First-principles data

Formula & System & Method & Remark & Result \\
\hline
*SiH$_{3}$Cl → *SiH$_{2}$Cl + *H on the Co/Si-terminated CoSi$_{2}$(110) facet & - & harmonic transition-state theory on rev-vdW-DF2 & this method missed its lab check on barriers; it probably has a faster way to split; the saddle is mainly another motion than the bond's breaking & log10 of the forward rate constant in s⁻¹ at 200 °C 11.6; log10 of the forward rate constant in s⁻¹ at 300 °C 11.6; log10 of the forward rate constant in s⁻¹ at 400 °C 11.7; log10 k$_{b}$ (s⁻¹ per site, unit coverages) at 300 °C 4.5; log10 of the reactive uptake coefficient per gas-surface collision at T = 300 °C -0.5 \\
amorphous HfO2 with 6.7 OH per nm² & reaction O-H* + HfCl4 → O-HfCl3* + HCl at a full inhibitor layer of 3-hexyne (bound by hexyne + H* → C6H11*; 2.5 per nm²), less one molecule per cell,, 1.19 nm² cell & r²SCAN+rVV10 & not checked against measurements; one patch of a glass that a learned potential made & transition-state energy referenced to the reactants at infinite separation -1.30 eV; activation energy from the adsorbed state 0.53 eV; shift of the transition-state energy by the inhibitor, inhibited less uninhibited surface, each at its best site 0.35 eV; energy of the adsorbed products relative to the separated reactants -1.80 eV; overall energy change of reaction from isolated reactants to isolated products -1.29 eV \\
Ti(C$_{2}$H$_{5}$)I$_{3}$ adsorbed on an aluminum-terminated γ-TiAl(110) slab & - & optB88-vdW//rev-vdW-DF2 & the same calculation in rev-vdW-DF2 missed its lab check & formation energy referenced to solid Ti and gas-phase CH$_{4}$, HI and H$_{2}$ -4.60 eV \\
Si dangling bond (backed by three C) with added SH near the interface of SiO2 on the polar faces of 4H-SiC & 0.8 Å into the 4H-SiC from interface 1, the Si face, (0001), of 4H-SiC against SiO2 & hybrid DFT (HSE06) & one site in one model; the passivant also bonds to other atoms & integrated spin density in charge state +2 0.00 μB \\
dissociative ionization of gas-phase IrOI2 by electron impact to give IrI2⁺ + O + 2e⁻ & - & ωB97M-V//ωB97X-D3(BJ) & not checked against measurements; a ground state's spin is unsure & thermodynamic threshold energy at 0 K 13.27 eV \\
CH$_{2}$NH* → CH$_{2}$* + NH* on Si-terminated NiSi$_{2}$(111) & - & harmonic transition-state theory on r²SCAN+rVV10//rev-vdW-DF2 & the same calculation in rev-vdW-DF2 missed its lab check on barriers & log10 of the forward rate constant in s⁻¹ at 200 °C -2.6; log10 of the forward rate constant in s⁻¹ at 300 °C 0.2; log10 of the forward rate constant in s⁻¹ at 400 °C 2.1; log10 k$_{b}$ (s⁻¹ per site, unit coverages) at 300 °C 5.0; log10 of the reactive uptake coefficient per gas-surface collision at T = 300 °C -4.0 \\
Gd-substituted m-phase ZrO$_{2}$ (P21/c) with a Gd cation fraction of 12.5% and a compensating O-vacancy fraction of 3.12% & stress-free, one quasi-random Zr28Gd4O62 cell & DFT (PBEsol) & - & average clamped static dielectric constant 20.5; lowest eigenvalue of the clamped static dielectric tensor 17.6; intermediate principal low-frequency dielectric constant at constant strain, ionic plus electronic 21.0; highest principal component of the static clamped-strain permittivity 22.9 \\
(100) surface of Si$_{0.5}$Ge$_{0.5}$ in the 2×1 reconstruction with one H at each end of every dimer & etch step (*Si)Ge(OH)3 + H2O(g) → *SiH + Ge(OH)4(g) (H2O breaking the last Ge-Si back bond; once the site has reacted with 2 H2O), at the Ge that starts bonded to O at 1.78, O at 1.79, O at 1.80 and Si at 2.39 Å, whose 2.39 Å bond breaks, 1.22 nm² cell & RPBE//r²SCAN+rVV10 & not checked against measurements; may include the relief of strain in an etched pit; one random arrangement of the alloy & relative energy of the separated products (separated reactants = 0) -0.51 eV; E(adsorbed products) − E(separated reactants) -0.20 eV; desorption energy of the gas-phase product -0.31 eV \\